Crystal	Space group	Method	ρ_calc [g cm⁻³]	Mean distance to the closest neighbouring atom [Å]	Lattice parameter a [Å]	Unit cell dimension b [Å]	Cell length c [Å]	Lattice parameter β (conventional cell) [deg]
Ga2STe2	Cc	r²SCAN	4.829	2.397	12.29	6.990	7.955	120.8